Calculated properties

orthorhombic Sc₄PTe₃ [#65] was studied in DFT-r2SCAN, where its field gradient Vzz (P) equals -0.81 ×10²¹ V/m² and its field gradient's asymmetry (P) equals 0.04.
Within DFT-r2SCAN, orthorhombic Fe₄ZnAl [#63] is found to have a field gradient Vzz (Zn) of 4.26 ×10²¹ V/m², a field gradient's asymmetry (Zn) of 0.65, a quadrupole coupling size (Zn) of 12.6 MHz, a highest NQR line (Zn) of 3.52 MHz, a field gradient Vzz (Al) of -1.05 ×10²¹ V/m² and a field gradient's asymmetry (Al) of 0.52.
LaYMg6 [R-3m] was studied in DFT-r2SCAN, where its field gradient Vzz (La) equals 0.82 ×10²¹ V/m², its field gradient's asymmetry (La) equals 0.00, its quadrupole coupling size (La) equals 4.10 MHz, its highest NQR line (La) equals 0.879 MHz, its field gradient Vzz (Y) equals -0.14 ×10²¹ V/m² and its field gradient's asymmetry (Y) equals 0.00.
cubic Rb₄Pa₃US₁₂ [#229] was studied in r2SCAN+rVV10, where its field gradient Vzz (Rb) equals -0.173 ×10²¹ V/m², its field gradient's asymmetry (Rb) equals 0.00, its quadrupole coupling size (Rb) equals 0.558 MHz and its highest NQR line (Rb) equals 0.279 MHz.
Within r2SCAN+rVV10, monoclinic YAgMgTe₃ [#11] is found to have a field gradient Vzz (Ag) of 2.29 ×10²¹ V/m², a field gradient's asymmetry (Ag) of 0.52, a field gradient Vzz (Y) of -4.17 ×10²¹ V/m², a field gradient's asymmetry (Y) of 0.18, a field gradient Vzz (Mg) of -0.44 ×10²¹ V/m² and a field gradient's asymmetry (Mg) of 0.29.
Pd3S [Cmcm] was studied in DFT-r2SCAN, where its field gradient Vzz (S) equals 3.94 ×10²¹ V/m², its field gradient's asymmetry (S) equals 0.82, its quadrupole coupling size (S) equals 6.61 MHz and its highest NQR line (S) equals 3.65 MHz.
hexagonal AgZn₃ [#187] was studied in DFT-r2SCAN, where its field gradient Vzz (Ag) equals 3.24 ×10²¹ V/m² and its field gradient's asymmetry (Ag) equals 0.00.
Within r2SCAN+rVV10, K2SnAs2S6 [P-3] is found to have a field gradient Vzz (K) of -0.30 ×10²¹ V/m², a field gradient's asymmetry (K) of 0.00, a quadrupole coupling size (K) of 0.443 MHz, a highest NQR line (K) of 0.222 MHz, a field gradient Vzz (Sn) of -1.20 ×10²¹ V/m² and a field gradient's asymmetry (Sn) of 0.00.